Computed values

orthorhombic SrBi2Ta2O9 in Cmc2_1, no. 36, Gd_Ta defect / r²SCAN / distance from the Gd atom to its nearest neighbour, O (charge 0) 2.16 Å / displacement of the Gd atom from the lattice site (charge 0) 0.29 Å / distance from the Gd atom to its nearest neighbour, O (charge -2) 2.16 Å / displacement of the Gd atom from the lattice site (charge -2) 0.14 Å